Simulation summary

| Crystal | Symmetry | System | expt. | Method | Magnetic moment [μ_B/atom] |
|---|---|---|---|---|---|
| RuCoNi | C2/m | (100) surface, 20.9 Å film | - | r²SCAN | 0.99 |
| AlCu₂Mn Heusler alloy (110) | - | 8.3 Å thin film | - | HSE06 | 1.08 |
| TiCoGe | P63mc | (10-10) surface, 3.4 Å film | - | r²SCAN | 0.52 |
| karelianite (V₂O₃) | - | (11-20)-oriented surface, 4.8 Å thin film | - | HISS | 0.80 |
| MnHf₃Sc₃TeSe | P-6 | - | - | SCAN+rVV10 | 0.24 |
| VTi₃O₈ | C222 | - | - | AM05 | 0.08 |
| ScMoC2 | - | (11-20) film, about 8 Å thick (on the ordered crystal's own axes), with Lu for the outermost Sc | - | PBEsol | 0.11 |
| GdSi | - | (010) film, about 8 Å thick, with Zr for the outermost Gd | - | r²SCAN | 1.77 |
| Pt₄Co₃Fe₂ (001) | C2/m | 7.5 Å thin film | - | PBEsol | 1.48 |
| Pt₃Mn | P6₃/mmc | - | Pt3Mn (Cu3Au type, Pm-3m): saturation moment per atom = 1.03 μB (77 K) | r²SCAN | 1.18 |
| Cs2MnF2Cl4 | I4/mmm | - | - | r²SCAN | 0.33 |
| Pt₈Cr₂V (001) | Immm | 5.8 Å thin film | - | HSE06 | 0.81 |